{"compound": "Hf₃TiFe₈", "space_group": "R3m", "system": "+0.75% (101̄0) biaxial strain", "method": "PET-OMat-S (machine-learned potential)", "volume [Å³ per atom]": 14}